## GdV(PO4)2 in C2
hybrid DFT (HSE06) results
calculated band gap: 3.5 eV

## TlNiInF6 in P312
hybrid DFT (HSE06) results
calculated band gap: 5.1 eV